{"formula": "a bilayer of MoSSe (Se-Mo-S from the bottom) on MoSSe (S-Mo-Se from the bottom) midway between AbA BcB and AbA CaC stacking", "case": "under a vertical pressure of 2 GPa, sites lettered from the bottom, anions in capitals", "xc": "r²SCAN+rVV10", "remark": "not checked against measurements", "GSFE (enthalpy) w.r.t. AbA BcB stacking [meV per unit cell]": 24.33, "d_int (distance between the layers' facing atomic planes) [Å]": 3.183}